First-principles data

According to HSE, the (100) surface of BaSrSi (space group Pnma) (12.6 Å film) has a valence band maximum below the vacuum level of 1.93 eV.

According to r²SCAN, the (11-20) surface of BaTa2O6 (space group P-31m) (8.0 Å film) has a valence band maximum below the vacuum level of 7.70 eV.

According to GGA-PBEsol, a neutral Se-on-Te antisite in a sheet of Mo2Se3Te (36-atom cell) (remark: doubtful) has a valence band maximum below the vacuum level of 5.43 eV.

At the BEEF-vdW level, a Cs₃Ag₂Cl₃Br₂(100) slab (space group I4/mmm, tetragonal) (thickness t = 5.1 Å) shows a valence band maximum below the vacuum level of 5.67 eV.

According to vdW-DF-cx, a RhAsTe(001) slab (space group P2₁3, cubic) (thickness t = 12.3 Å) has a valence band maximum below the vacuum level of 4.74 eV.

At the r2SCAN+D3(BJ)-ATM level, a CdSnO₂(100) slab (space group P2₁/m, monoclinic) (thickness t = 11.9 Å) shows a valence band maximum below the vacuum level of 4.52 eV.

At the GGA-PBEsol level, a monoclinic ZrO₂(001) slab (space group P2₁/c, monoclinic) (thickness t = 10.4 Å) shows a valence band maximum below the vacuum level of 7.05 eV.

At the r²SCAN level, the (100) surface of Cd2ZnSeTe2 (space group I-4m2) (6.6 Å film) shows a valence band maximum below the vacuum level of 5.48 eV.